First-principles data

According to r2SCAN meta-GGA, CdHg2Se2Te(100) surface (Cmc21) (13.2 Å slab) has a conduction band minimum below the vacuum level of 4.6 eV.
At the HSE06 hybrid DFT level, Hg3STe2(010) surface (Imm2) (13.4 Å slab) shows a conduction band minimum below the vacuum level of 4.5 eV.
At the DFT-LDA level, Li2CaI4(110) surface (C2/m) (4.3 Å slab) shows a conduction band minimum below the vacuum level of 3.0 eV.
At the TASK level, B3N2P(100) surface (I-4m2) (8.3 Å slab) shows a conduction band minimum below the vacuum level of 3.7 eV.
According to rVV10, a sheet of Sn3Ge2S2Se8 (Cm) (2 layers) (remark: doubtful) has a conduction band minimum below the vacuum level of 5.9 eV.
According to rVV10, a two-dimensional (2D) nanosheet of Zr3TiSe8 (R-3m) (2-layer) has a conduction band minimum below the vacuum level of 5.5 eV.
According to DFT-LDA, PbSnSe2(100) surface (P4/nmm) (8.5 Å slab) has a conduction band minimum below the vacuum level of 4.0 eV.
According to GGA-PBEsol, Ba2Sr2P2O(100) surface (I4/mmm) (9.6 Å slab) has a conduction band minimum below the vacuum level of 1.5 eV.
At the r2SCAN+D3(BJ) level, a sheet of Li2HOCl (P4mm) (2 layers) (remark: doubtful) shows a conduction band minimum below the vacuum level of 8.1 eV.
At the TASK level, IrSiTe(100) surface (P21/c) (11.5 Å slab) shows a conduction band minimum below the vacuum level of 4.4 eV.
At the r2SCAN meta-GGA level, the (10-10) surface of K5CuSb2 (R-3m) (5.1 Å film) shows a conduction band minimum below the vacuum level of 1.8 eV.
According to DFT-LDA, Rb2ReBr6(111) surface (Fm-3m) (12.1 Å slab) (remark: not the ground state) has a conduction band minimum below the vacuum level of 4.7 eV.
According to r2SCAN meta-GGA, Ge2Si5C(010) surface (Cm) (7.3 Å slab) has a conduction band minimum below the vacuum level of 4.4 eV.
According to GGA-PBEsol, Ba2CaB2S6(100) surface (C2/m) (14.9 Å slab) has a conduction band minimum below the vacuum level of 2.4 eV.
According to HSEsol, YNbO4(010) surface (P2/c) (5.4 Å slab) has a conduction band minimum below the vacuum level of 2.6 eV.
At the rev-vdW-DF2 level, a two-dimensional (2D) nanosheet of BiSb3Te6 (Pm) (1L nanosheet) shows a conduction band minimum below the vacuum level of 4.5 eV.